First-principles data

When the (11-20) surface of GeSi2C2Sn (space group P3m1) (3.5 Å film) is calculated with GGA-PBE, the surface energy is 0.63 J/m2.